Computed values

Task: estimate the r2SCAN result for CeHf3Zr4O16 (I-4m2).
Answer: electronic permittivity 5.25, lowest optical vibration 72 cm⁻¹ and highest vibration at Γ, with the longitudinal shift 732 cm⁻¹

Q: What does r2SCAN+rVV10 give for AgCuZnAlSe₄ (P3m1)?
A: The energy of formation is -0.4 eV/atom.

Q: What does r2SCAN give for YTa₂N₄ (Cmcm)?
A: The energy of formation is -1.6 eV/atom.

Task: estimate the r2SCAN result for the (110) surface plane of rutile (TiO₂).
Answer: surface energy 0.8 J/m2
Experiment gives TiO2 (rutile, P42/mnm) a mean surface energy of 2.2 J/m² (calorimetry).

Q: What does r2SCAN give for ZnAl5Si (R3m)?
A: The shear modulus is 35 GPa and the Young's modulus is 92 GPa.

Q: What does r2SCAN give for WSi₂ (C222)?
A: The net moment is 0.0 μB/atom.

Q: What does HSE06 give for ordered BeSe₀.₂₅S₀.₇₅ (P4̄3m)?
A: The calculated least direct gap is 3.55 eV, the calculated band gap with spin-orbit coupling is 3.48 eV, the density is 2.93 g/cm³ and the energy above competing phases is 13 meV/atom.

Task: estimate the Boltzmann equation in the hybrid HSE06, with Rb's mass set to 144 result for Rb₃Ca₂Mo₂O₈(AsO₄) (C2/c) (temperature: 300, mass of: Rb, mass: 144.0).
Answer: share of the lattice thermal conductivity that is tunnelling between modes at 300 K by the Boltzmann equation in HSE06, with one element's mass changed 44.46 %, share of the heat-carrying phonons' scattering that is by four-phonon collisions at 300 K by the Boltzmann equation in HSE06, with one element's mass changed 27.4 %, free path beyond which half of the heat is carried at 300 K by the Boltzmann equation in HSE06, with one element's mass changed 4.1 nm, lattice thermal conductivity along a at 300 K by the Boltzmann equation in HSE06, with one element's mass changed 0.77 W/(m K), lattice thermal conductivity along b at 300 K by the Boltzmann equation in HSE06, with one element's mass changed 0.58 W/(m K) and lattice thermal conductivity along c at 300 K by the Boltzmann equation in HSE06, with one element's mass changed 0.77 W/(m K)